{"formula": "B2 rubidium chloride (110) surface", "case": "11.0 Å film", "xc": "PBE+D3(BJ)", "remark": "doubtful: it includes the strain energy of another functional's geometry", "surface energy [J/m²]": 0.3}
{"formula": "ordered Hf0.5Zr0.5O2 (100) surface", "sg": "Pmmn", "case": "5.4 Å film", "xc": "GGA-PBEsol", "electron affinity χ [eV]": 2.2}
{"formula": "face-centered cubic cobalt metal (111) surface", "case": "14.2 Å film", "xc": "RPBE", "density of states within about 0.2 eV of the Fermi energy [states/eV per atom]": 1.097, "degree of spin polarisation around EF [%]": -71.68, "maximum atom-resolved spin moment [μ_B]": 1.812}
{"formula": "PbSbAsO6 (11-20) surface", "sg": "P312", "case": "5.1 Å film", "xc": "DFT-LDA", "electron affinity χ [eV]": 4.3}
{"formula": "gallium monophosphide (GaP)", "xc": "HSE06@PBE", "calculated energy gap [eV]": 2.3, "lab value": "band gap = 2.25 eV (zincblende, 300 K)"}
{"formula": "LiCa2Mg2B3N6", "sg": "Fmmm", "xc": "DFT-LDA", "remark": "doubtful: it includes the strain energy of another functional's geometry", "mixing enthalpy with respect to Im-3m LiCa4B3N6 and Im-3m LiMg4B3N6 [meV atom⁻¹]": -20.13}
{"formula": "Zr2N", "sg": "P42/mnm", "case": "(100) surface, 8.1 Å film", "xc": "DFT-LDA", "remark": "doubtful: it includes the strain energy of another functional's geometry", "surface energy [J/m²]": 2.8}
{"formula": "LiGaS2", "sg": "P3m1", "case": "(11-20) surface, 7.6 Å film", "xc": "GGA-PBEsol", "surface energy [J/m²]": 0.3}